{"compound": "CaCoTeO6", "space_group": "C2", "method": "r²SCAN+U", "average QTAIM charge of Ca [e]": 1.68, "average QTAIM charge of Co [e]": 1.70, "average QTAIM charge of Te [e]": 3.42, "average QTAIM charge of O [e]": -1.13}
{"compound": "TaNi2Se2S", "space_group": "P21/m", "method": "r²SCAN+rVV10", "average QTAIM charge of Ni [e]": 0.15, "average QTAIM charge of Ta [e]": 1.69, "average QTAIM charge of Se [e]": -0.64, "average QTAIM charge of S [e]": -0.72}
{"compound": "HfFeCoSi2", "space_group": "I-4m2", "method": "r2SCAN meta-GGA", "average QTAIM charge of Hf [e]": 1.80, "average QTAIM charge of Fe [e]": -0.68, "average QTAIM charge of Co [e]": -0.83, "average QTAIM charge of Si [e]": -0.14}
{"compound": "Ni2PTe2", "space_group": "P63/mmc", "method": "r²SCAN+rVV10", "average QTAIM charge of Ni [e]": 0.14, "average QTAIM charge of P [e]": -0.24, "average QTAIM charge of Te [e]": -0.02}
{"compound": "C10H4Cl6N2", "space_group": "C2/c", "method": "r²SCAN+rVV10", "average QTAIM charge of C [e]": 0.31, "average QTAIM charge of H [e]": 0.12, "average QTAIM charge of N [e]": -1.27, "average QTAIM charge of Cl [e]": -0.17}
{"compound": "ordered ZrBr1.5Cl1.5", "space_group": "P-62m", "method": "r²SCAN+rVV10", "average QTAIM charge of Zr [e]": 1.93, "average QTAIM charge of Br [e]": -0.63, "average QTAIM charge of Cl [e]": -0.66}
{"compound": "Ca2MgNi9", "space_group": "R-3m", "method": "r2SCAN meta-GGA", "average QTAIM charge of Ca [e]": 1.25, "average QTAIM charge of Mg [e]": 1.61, "average QTAIM charge of Ni [e]": -0.46}
{"compound": "alluaudite-type NaCo3(HPO4)2(PO4)", "method": "r²SCAN+U", "average QTAIM charge of Na [e]": 0.90, "average QTAIM charge of Co [e]": 1.49, "average QTAIM charge of H [e]": 0.67, "average QTAIM charge of P [e]": 3.88, "average QTAIM charge of O [e]": -1.53}
{"compound": "La4MgIr", "space_group": "F-43m", "method": "r2SCAN meta-GGA", "average QTAIM charge of La [e]": 0.76, "average QTAIM charge of Mg [e]": -0.68, "average QTAIM charge of Ir [e]": -2.20}
{"compound": "Ta2Ir2GaSb", "space_group": "I-42d", "method": "r2SCAN meta-GGA", "average QTAIM charge of Ta [e]": 1.55, "average QTAIM charge of Ir [e]": -1.80, "average QTAIM charge of Ga [e]": 0.34, "average QTAIM charge of Sb [e]": 0.17}
{"compound": "Rb2PoS3", "space_group": "P21/c", "method": "r²SCAN+rVV10", "average QTAIM charge of Rb [e]": 0.82, "average QTAIM charge of Po [e]": 1.29, "average QTAIM charge of S [e]": -0.97}
{"compound": "V2MoCr8", "space_group": "C2/m", "method": "r2SCAN meta-GGA", "average QTAIM charge of V [e]": 0.38, "average QTAIM charge of Mo [e]": -0.43, "average QTAIM charge of Cr [e]": -0.04}